{"formula": "amorphous In-Ga-Zn-O (In:Ga:Zn = 5:1:6)", "case": "nearest metal to an H on metal at an O vacancy holding one H (charge -1; with two electrons trapped on metals)", "xc": "HSE06 ΔSCF on r2SCAN geometries", "remark": "not checked against measurements; a learned potential made the glass; most sites may ionize in a larger cell; some sites aren't minima in HSE06; some sites include a lasting rearrangement of the glass; most sites are probably less stable than at charge +1", "intersite spread in the chemical shift of the Ga 2p photoelectron binding energy (1σ, restricted to the 4 sites where that atom is Ga) [eV]": 0.31}
{"formula": "amorphous In-Ga-Zn-O (In:Ga:Zn = 1:3:2)", "case": "metal atom (of those within 4 Å) whose 1s level changes most at interstitial H (charge +1)", "xc": "r2SCAN ΔSCF", "remark": "not checked against measurements; a learned potential made the glass", "intersite spread in the chemical shift of the Ga 2p photoelectron binding energy (1σ, restricted to the 8 sites where that atom is Ga) [eV]": 0.24, "intersite spread in the chemical shift of the Zn 2p photoelectron binding energy (1σ, restricted to the 10 sites where that atom is Zn) [eV]": 0.32}